Calculated properties

Q: What does HSE give for CoNi2AuIn2 (space group P-4m2) (remark: not the ground state)?
A: The DOS near EF (about ±0.2 eV) is 0.394 states/eV per atom, the DOS spin polarization near EF is -5.83 % and the maximum spin magnetic moment on a single atom is 2.011 μB.

Task: estimate the HSE result for MoNi5 (space group #189).
Answer: DOS near EF (about ±0.2 eV) 0.507 states/eV per atom

Q: What does BEEF-vdW give for Ir7Ag (space group #225)?
A: The DOS near EF (about ±0.2 eV) is 1.408 states/eV per atom.

Task: estimate the rVV10 result for Ti2PtNiCu2Al2 (space group #115).
Answer: DOS near EF (about ±0.2 eV) 0.494 states/eV per atom